Calculated properties

According to r2SCAN, PdPtCu4 in Cmcm, #63 has a formation energy of -0.14 eV/atom.
At the r2SCAN level, Rh5SnB2 in Immm, #71 shows a formation energy of -0.36 eV/atom.
According to r²SCAN+rVV10, KLiLaTe4 in P4/nmm, #129 has a formation energy of -1.26 eV/atom.
According to r2SCAN, Au8Sn2Si in C2/m, #12 has a formation energy of -0.01 eV/atom.
At the r²SCAN+rVV10 level, ordered Cs2.5Li0.5Sb in P6_3/mmc, #194 shows a formation energy of -0.58 eV/atom.
According to r²SCAN+rVV10, C14H14ClNO2S in P-1 has a formation energy of -0.16 eV/atom.
According to r²SCAN+rVV10, Nb3VTe6 in P6322 has a formation energy of -0.60 eV/atom.
According to r2SCAN, NaTl(BF4)2 in P-3, #147 has a formation energy of -3.00 eV/atom.
According to r²SCAN+rVV10, LaAcI5 in P2_1/m, #11 has a formation energy of -1.74 eV/atom.
At the r2SCAN level, KYO2 in P63/mmc shows a formation energy of -3.01 eV/atom.
At the r2SCAN level, rock-salt scandium monoxide shows a formation energy of -3.12 eV/atom.
At the r²SCAN+U level, Ba2CuCr2F14 in C2/c shows a formation energy of -3.07 eV/atom.
At the r²SCAN+U level, Fe5(PO4)2(P2O7)2 in P2_1, #4 shows a formation energy of -2.21 eV/atom.
According to r²SCAN+rVV10, In4Ga2Bi3 in P-1 has a formation energy of 0.09 eV/atom.
At the r2SCAN level, Ni9InSn2 in P4/mmm, #123 shows a formation energy of -0.10 eV/atom.
According to r2SCAN, La3Ru3Zn in P21/m has a formation energy of -0.25 eV/atom.
At the r2SCAN level, La2MgZn3Ga4 in P-4m2 shows a formation energy of -0.55 eV/atom.
According to r²SCAN+rVV10, Zr2At3Br3 in P-62m, #189 has a formation energy of -1.20 eV/atom.
At the r2SCAN level, CrFe3B2 in Fmm2, #42 shows a formation energy of -0.17 eV/atom.
According to r2SCAN, Sc5Te2 in Cmcm, #63 has a formation energy of -0.75 eV/atom.
At the r²SCAN+rVV10 level, Cs2PuSe2Cl2 in I4/mmm, #139 shows a formation energy of -1.95 eV/atom.
At the r2SCAN level, Ca2Pd2Cd in Immm, #71 shows a formation energy of -0.68 eV/atom.
According to r2SCAN, Mg3Ag2Au in P-3m1, #164 has a formation energy of -0.36 eV/atom.
At the r²SCAN+rVV10 level, TlAsI4 in C2/c, #15 shows a formation energy of -0.30 eV/atom.
According to r²SCAN+U, TlCr(SO4)2 in C2/m, #12 has a formation energy of -1.73 eV/atom.
According to r2SCAN, ScTaPd6 in P4/mmm, #123 has a formation energy of -0.69 eV/atom.
At the r2SCAN level, TiV2Re3 in P4/mmm, #123 shows a formation energy of -0.46 eV/atom.
According to r²SCAN+rVV10, Ag2CuSnSe3S in Cm, #8 has a formation energy of -0.25 eV/atom.
At the r²SCAN+rVV10 level, In6SnBr8 in R-3 shows a formation energy of -0.71 eV/atom.
According to r2SCAN, LiPbScO4 in Imma, #74 has a formation energy of -2.21 eV/atom.
According to r²SCAN+rVV10, Ba4InBi4 in P4_2/nmc, #137 has a formation energy of -0.97 eV/atom.
At the r2SCAN level, Ba3Zn2In3 in Cmcm shows a formation energy of -0.45 eV/atom.